Compound, Space group, Case, Functional, Remark, Result
NbScMg2O6, "R3, #146", "Cl_{O} (site 1 of 2), 1 in 24", hybrid DFT (HSE06), -, computed largest E_g near the Fermi energy 3.506 eV; computed HOMO-LUMO energy gap ΔE_HL 1.778 eV; total magnetization of the cell 1 μ_B; largest local magnetic moment (spin contribution) 0.497 μ_B
AlCuPtY3Mg3, "P3, #143", "Va_{Y}⁰, 27-atom cell, from the pure elements", hybrid DFT (HSE06), doubtful: it includes the strain energy of another functional's geometry, E_f 3.04 eV